Computed values

Q: What does HSE06 give for interstitial Cu in α-Al2O3 in R-3c (charge +2, spin 1/2, about Ci symmetry, nucleus: Al with 6 O at 1.82 to 2.08 Å, 2.84 Å from the atom with the most spin, mean of 2 alike)?
A: The ²⁷Al quadrupolar coupling constant is -2.81 MHz, the ηQ is 0.44 and the N↑ − N↓ in the atom's Voronoi cell is 0.000 electrons.

Q: What does HSE06 give for a vacancy of N next to interstitial H in wurtzite AlN in P63mc (charge +1, spin 1/2, about C1 symmetry, nucleus: Al with 3 N at 1.85 to 1.89 Å, 3.17 Å from the atom with the most spin) (remark: this charge is never the stable one)?
A: The ²⁷Al quadrupolar coupling constant is 15.6 MHz, the ηQ is 0.26, the N↑ − N↓ in the atom's Voronoi cell is 0.220 electrons, the s-projected spin magnetization within the atom's PAW sphere is 0.024 electrons, the PAW-sphere p spin population of the atom is 0.049 electrons and the integrated d spin density inside the atomic PAW sphere is 0.010 electrons.